r2SCAN run on cubic CuNiTe (F-43m, cubic) finished: DOS at the Fermi level (SOC included) = 0.51 per eV per atom
r2SCAN run on tetragonal Ba2Mg3AuSn4 (P-4m2, tetragonal) finished: DOS at the Fermi level (SOC included) = 0.31 per eV per atom